Simulation summary

Formula, System, Method, Remark, Intrinsic activation energy (relative to the adsorbed reactant) [eV], Saddle-point energy relative to the separated reactants [eV], Reverse barrier height referenced to the adsorbed products [eV], "Highest overall barrier between any state and a later state, with the desorption step counted [eV]"
α-cristobalite SiO2(101) with 4.9 F per nm², "ligand transfer F* + BCl3 → Cl* + BFCl2, which hands Cl to a top Si atom (originally bonded to 3 O and 1 F), 1.63 nm² cell", r²SCAN+rVV10, this method missed its lab check on barriers, 1.44, 1.10, 1.50, 1.44